Q: What does DFT-PBEsol give for Fe2BaPAs(100) (I4mm, #107) (5.7 Å film) (remark: doubtful)?
A: The surface energy σ is 1.6 J/m².